| Formula | Space group | System | Method | Remark | Result |
|---|---|---|---|---|---|
| GaGeSb | R-3m | - | DFT (PBEsol) | - | second-order elastic constant C33 116.0 GPa; second-order elastic constant C44 26.77 GPa; ν_VRH 0.267; Vickers hardness HV from an empirical formula 4.545 GPa; vL (polycrystal) 4.158 km s⁻¹; transverse wave speed cT in a polycrystalline solid 2.344 km s⁻¹ |
| In3BO3 | P6_3/m, No. 176 | - | MACE-MPA-0+D3(BJ) (machine-learned potential) | doubtful: it relaxed to a cell whose proportions differ from the given one's by over 8% | average volume per atom 17.1 A^3/atom |
| In4AlAs3Sb2 | R3m, No. 160 | (0001) in-plane biaxial strain of -1.5% | r²SCAN+rVV10+SOC | - | calculated band gap 0.00 eV |
| two-layer pseudowollastonite (calcium metasilicate) | - | (001) in-plane biaxial strain of +1% | revPBE0 | - | calculated lowest direct bandgap 7.477 eV |
| Mg3PtGa3Ge2 | P-62m, No. 189 | - | DFT (r2SCAN) | - | formation energy per atom -0.39 eV atom⁻¹ |
| CdZnTe2 | R3m | +6.75% shear strain between [1-100] and [0001] | DFT (r2SCAN) | - | calculated band gap 1.15 eV |
| ordered Ga0.75Al0.25Sb | Cm, No. 8 | - | MACE-MPA-0 (machine-learned potential) | without LO-TO splitting | top zone-centre optical mode 268 1/cm |
| Ba2N2H | C2/c | - | DFT (r2SCAN) | - | lattice parameter a 14.18 angstrom; b lattice parameter 4.249 angstrom; length of lattice vector c 7.100 angstrom; calculated density 4.846 g cm⁻³; average distance from each atom to its closest neighbor 2.118 angstrom; lattice parameter β (conventional cell) 103.3 ° |
| Cd3ZnTe4 | Pmm2 | - | MACE-MPA-0 (machine-learned potential) | - | average volume per atom 34.9 A^3/atom |
| VNi2Al3 | P4/mmm, No. 123 | - | PBEsol+DMFT | - | maximum long-time d-shell magnetic moment in the paramagnetic phase 0.281 Bohr magnetons; largest equal-time local magnetic moment of any d shell 1.879 Bohr magnetons; mass enhancement factor 1.250 |
| VMo2N3 | R32, No. 155 | - | PET-MAD-S 1.6 (machine-learned potential) | - | B0 267 GPa |
| LaSbS2F2 | Pmn2_1, No. 31 | (001) in-plane biaxial strain of +0.75% | hybrid DFT (HSE06) | - | calculated lowest direct bandgap 2.539 eV |
| AuLi2PSe4 | I-42m, No. 121 | - | PBEsol+D4 | doubtful | average electron effective mass 0.24 m0 |
| NiPbO3 | R-3 | - | MACE-MPA-0 (machine-learned potential) | - | second-order elastic constant C11 61.04 GPa; second-order elastic constant C12 22.72 GPa; second-order elastic constant C13 13.50 GPa; second-order elastic constant C33 32.58 GPa; second-order elastic constant C44 0.28 GPa |
| Li2Ag2SeS | Pm | - | DFT (r2SCAN) | - | average volume per atom 18.9 A^3/atom |
| MgTl2Te4 | R-3m, No. 166 | - | rVV10 | - | average volume per atom 36.6 A^3/atom |